{"formula": "AlN(0001) covered with H", "case": "neutral Y atom on Al's site, H on three top atoms in four, 1.00 nm² cell", "xc": "RPBE//r2SCAN+rVV10", "remark": "r2SCAN+rVV10 missed its lab check; includes a rearrangement of the surface", "segregation energy from the fifth atomic layer to the top atomic layer (a covered site) (negative if favourable) [eV]": -2.59, "segregation energy from the fifth atomic layer to the top atomic layer (a threefold site) (negative if favourable) [eV]": -2.55, "segregation energy, L5 → L3, negative if favored [eV]": 0.03}